{"compound": "BiGaInI(10-10) slab", "space_group": "P6_3mc", "system": "4.4 Å thick film", "method": "DFT (PBE)", "mean distance to the nearest neighbour [Å]": 2.866, "distance between the film's outermost nuclei [Å]": 3.414, "shortest distance between two atoms [Å]": 2.816}
{"compound": "Hf3CN2", "space_group": "P-3m1", "method": "DFT-LDA", "density of states within about 0.4 eV of the Fermi level [states/eV per atom]": 0.262}
{"compound": "CuCo(11-20) slab", "space_group": "R-3m", "system": "4.9 Å thick film", "method": "DFT (PBEsol)", "work function [eV]": 4.52}
{"compound": "CaHF (calcium hydride fluoride)", "space_group": "F-43m", "system": "(110) facet, 7.7 Å thick film", "method": "SevenNet-l3i5 (machine-learned potential)", "surface energy [J/m2]": 0.48}
{"compound": "Zn6S4SeTe", "space_group": "P3m1", "method": "DFT (PBEsol)", "lattice constant a [Å]": 3.899, "lattice constant c [Å]": 19.17}
{"compound": "ReMoS2Te2", "space_group": "Cm", "system": "2D sheet, layer count 2", "method": "PBE+rVV10L", "remark": "doubtful", "work function [eV]": 3.92}
{"compound": "SnSi2Ge3(010) slab", "space_group": "Imm2", "system": "18.2 Å slab, dangling bonds saturated with H", "method": "GLLB-SC", "calculated band gap [eV]": 0.86}
{"compound": "Ga4InSb5(11-20) slab", "space_group": "R3m", "system": "4.4 Å thick film", "method": "DFT (PBEsol)", "electron affinity [eV]": 3.89}